DFT results

| Formula | Case | Method | Remark | Result |
|---|---|---|---|---|
| α-cristobalite SiO2(101) with a single-silanol density of 4.9 nm⁻² | reaction O-SiH2(NHtBu)* + H → O-SiH(NHtBu)* + H2 (hydrogen abstraction by a radical; following O-H* + SiH2(NHtBu)2 → O-SiH2(NHtBu)* + tBuNH2; the grafted Si is bonded to one O of the surface), 1.63 nm² cell | r²SCAN+rVV10 | - | calculated initial band gap Eg of the thin slab with its surface states 5.27 eV; calculated E_LUMO − E_HOMO of the thin slab after the step (surface states counted, any volatile product removed) 2.32 eV |
| otherwise Cl-terminated Si(001)-(2×1) | reaction NH3(g) → NH2* + H* (dissociative adsorption) at the two atoms of one dimer (bare Si and bare Si), 2.36 nm² cell | HSE06-D3(BJ)//r²SCAN+rVV10 | its k-points omit Γ, so the gap may be too wide | calculated initial band gap Eg of the thin slab with its surface states 1.56 eV; vacuum-aligned highest occupied eigenvalue of the initial slab -6.32 eV; E_LUMO of the slab vs. vacuum (before the step) -4.76 eV; calculated energy gap of the thin slab including surface states at the reaction's saddle point 2.13 eV; calculated thin-slab Eg including surface states in the adsorbed-product state 2.27 eV |
| Cl-covered Si0.5Ge0.5(100) surface (2×1, 1 Cl on each dimer atom) | etch step (*Ge)(*Si)GeCl2 + HCl(g) → (*Si)GeCl3 + *GeH (HCl breaking the Ge-Ge back bond; once the site has reacted with 1 Cl2), at the Ge that starts bonded to Cl at 2.18, Cl at 2.27, Si at 2.44 and Ge at 2.52 Å, whose 2.52 Å bond breaks, 1.22 nm² cell | r²SCAN+rVV10 | includes the strain of a crowded layer; its k-points omit Γ, so the gap may be too wide; one random arrangement of the alloy | calculated energy gap Eg of the thin slab with its surface states prior to the reaction 1.42 eV; calculated E_gap (thin slab, incl. surface states, TS) 0.58 eV; calculated Eg of the thin slab with adsorbed products, surface states included 1.64 eV |
| amorphous Si3N4 surface terminated with 4.3 NH2 and 4.3 NH per nm² | etch step (*N)3Si(NH2) + HF(g) + HF(g) → (*N)3SiF + HF(g) + NH3(g) (HF replacing NH2, with a second HF as the proton's relay), at the Si that starts bonded to N at 1.72, N at 1.75, N at 1.77 and N at 1.77 Å, whose 1.72 Å bond breaks, 1.16 nm² cell | HSE06-D3(BJ)//r²SCAN+rVV10 | one patch of a glass that a learned potential made; one site of one small amorphous model; the saddle covers only a later part of the step; the surface is metastable, as it has a lower form | calculated E_gap (thin slab, incl. surface states, TS) 4.37 eV |